Calculated properties

Formula, Symmetry, Functional, Remark, Excess enthalpy over a mechanical mixture of P63/mmc Rb2NaAs and P63/mmc Cs2NaAs [meV per atom]
Cs3RbNa2As2, P3m1, HSEsol, doubtful: it includes the strain energy of another functional's geometry, 2.579